rev-vdW-DF2 run on Ru–ring bond cleavage on Al-terminated RuAl(100) (Ru(cyclo[CH2CHCHCHCHCH])(CO)3* → Ru(CO)3* + cyclo[CH2CHCHCHCHCH]*) (remark: this method missed its lab check) finished: activation energy from the adsorbed reactant = 0.07 eV